First-principles data

[r2SCAN + dilute-defect thermodynamics] Pd2Si (dipalladium silicide) in P-62m, hexagonal, Si excess of 0.2 at.% (remark: this method missed its lab check on diffusion in compounds; the crystal distorts easily, so it may depend on the cell): Q_eff for basal-plane diffusion via Pd vacancies at 300 °C, E_f + E_m = 1.54 eV, basal-plane apparent activation energy for diffusion by the Pd interstitial mechanism at 300 °C, formation plus migration = 1.22 eV